Calculated properties

compound	symmetry	case	functional	result
PdSnSe	P213	neutral Se vacancy, Se-rich	r2SCAN+rVV10	E_form 2.48 eV
tetragonal Zn₂AuBS₄	I4̄2m, no. 121	-	DFT-HSE06	calculated E_g (direct) 2.79 eV; calculated band gap with SOC 2.30 eV; D_calc 5.42 g/cm³; energy above the convex hull of competing phases 88 meV per atom
monoclinic Ti₈C₂N₃	C2/m, no. 12	-	DFT-PBEsol	calculated bandgap 0.00 eV
tetragonal Mo₈ClF₄₇	I4mm, no. 107	(110) facet	r2SCAN+rVV10	specific surface energy 0.05 J/m2
orthorhombic BaSrAuSi₃	Fmmm, no. 69	(111) facet	DFT-r2SCAN	specific surface energy 0.72 J/m2
rhombohedral Bi₂Sb₂S₃	R3̄m, no. 166	(0001) facet	r2SCAN+D4	specific surface energy 0.15 J/m2
monoclinic HgZn₂Te₃	Cc, no. 9	-	r2SCAN+rVV10	atomic volume 30.1 Å3/atom
tetragonal Rh₂WO₆	P4₂/mnm, no. 136	-	DFT-r2SCAN	net magnetic moment μ 0.00 Bohr magnetons per atom
SnTe5	P2/m	(10-1) surface	r2SCAN+rVV10	specific surface energy 0.37 J/m2
monoclinic Hg(C₅H₃N₆)₂·2H₂O	P2₁/c, no. 14	-	G0W0 with the Bethe-Salpeter equation (from r2SCAN)	energy of the lowest-lying direct excitonic state at the G₀W₀+BSE level 3.41 eV; calculated binding energy of the exciton associated with the optical gap 2.19 eV
orthorhombic PrIrSn₂	Immm, no. 71	(001) facet	DFT-r2SCAN	specific surface energy 0.97 J/m2
monoclinic RbNaZnP₂O₇	P2₁/c, no. 14	-	DFT-HSE06	calculated E_g (direct) 6.38 eV